Calculated properties

iron(II) molybdate (F-43m), neutral Mo antisite on the Fe site (Mo_Fe), periodic cell with 24 atoms / GGA-PBEsol / electronic DOS in a window of about ±0.4 eV centered on the Fermi energy 0.454 states/eV per atom / spin polarization P close to the Fermi level -53.75 % / total magnetic moment per cell 11.84 μ_B / largest local spin magnetic moment μ_spin 3.137 μ_B
Ti4AgAl5 (P4/mmm), neutral Ti-site vacancy (V_Ti) (site 2 of 2), periodic cell with 40 atoms / HISS / electronic DOS in a window of about ±0.4 eV centered on the Fermi energy 0.376 states/eV per atom
TaMoN (P4/nmm) / GGA-PBEsol / electronic DOS in a window of about ±0.4 eV centered on the Fermi energy 0.282 states/eV per atom
ordered Fe5Ga0.5Al2.5 (C2) / GGA-PBEsol / electronic DOS in a window of about ±0.4 eV centered on the Fermi energy 0.770 states/eV per atom / spin polarization P close to the Fermi level -37.08 % / largest local spin magnetic moment μ_spin 2.277 μ_B